Calculated properties

1. Sc3Hf2NbIr6 (space group Cmmm): HSE ΔEf -1.0 eV atom⁻¹
2. YTaN2O (space group Fmmm): HSE ΔEf -2.0 eV atom⁻¹
3. monoclinic Sc3PO2 (space group C2/c): r²SCAN ΔEf -2.5 eV atom⁻¹
4. cubic ZrRuCoMg (space group F-43m): MACE-MPA-0 (machine-learned potential) ΔEf -0.2 eV atom⁻¹
5. Cu4P3Se4 (space group P-1): LAK (remark: doubtful: it includes the strain energy of another functional's geometry) ΔEf -0.2 eV atom⁻¹
6. Ba2PdTe (space group R-3m): DFT-LDA ΔEf -1.1 eV atom⁻¹
7. tetragonal AgAl5 (space group P4/mmm): PET-OMat-S (machine-learned potential) ΔEf 0.0 eV atom⁻¹
8. MgZr2Pt4Zn (space group R3m), R3m order with 25% unlike pairs: GGA-PBEsol ΔEf -0.8 eV atom⁻¹
9. tetragonal LaTa2Sn2 (space group I4/mmm): HSE (remark: doubtful: it includes the strain energy of another functional's geometry) ΔEf -0.3 eV atom⁻¹
10. trigonal MgZn2O3 (space group P3m1): AM05 (remark: doubtful: it includes the strain energy of another functional's geometry) ΔEf -1.8 eV atom⁻¹
11. rhombohedral InBAs2 (space group R3m): BEEF-vdW ΔEf 0.3 eV atom⁻¹
12. phi-AgIn2 (space group I4/mcm): HSE ΔEf 0.0 eV atom⁻¹
13. monoclinic NaLiRu2O6 (space group C2): MACE-MPA-0 (machine-learned potential) (remark: doubtful: it relaxed to a cell whose proportions differ from the given one's by over 8%) ΔEf -1.3 eV atom⁻¹
14. orthorhombic In3GaP2As2 (space group Amm2): r²SCAN ΔEf -0.4 eV atom⁻¹
15. orthorhombic Si4CN3 (space group Cmmm): r²SCAN (remark: doubtful) ΔEf 0.4 eV atom⁻¹
16. Ti6NO (space group R-3): DFT-LDA (remark: doubtful: it includes the strain energy of another functional's geometry) ΔEf -1.4 eV atom⁻¹
17. cubic KCdF3 (space group Pm-3m): SevenNet-l3i5 (machine-learned potential) ΔEf -2.5 eV atom⁻¹
18. tetragonal MgTl2HfTe4 (space group P4/nbm): GGA-PBEsol ΔEf -0.5 eV atom⁻¹
19. orthorhombic In7Zn5 (space group Pmm2): HSE (remark: doubtful: it includes the strain energy of another functional's geometry) ΔEf 0.1 eV atom⁻¹
20. monoclinic Ca2N2S (space group C2/c): PET-OMat-S (machine-learned potential) ΔEf -1.2 eV atom⁻¹
21. CsRbReO4 (space group I-4): r²SCAN+rVV10 ΔEf -1.8 eV atom⁻¹
22. tetragonal PbSiN2 (space group I-42d): r²SCAN (remark: doubtful: two programs disagree under PBEsol) ΔEf -0.5 eV atom⁻¹
23. rhombohedral Mo3Ru2Cu3 (space group R32): r²SCAN ΔEf 0.3 eV atom⁻¹
24. tetragonal GaAl4P4As (space group I-4): r²SCAN ΔEf -0.7 eV atom⁻¹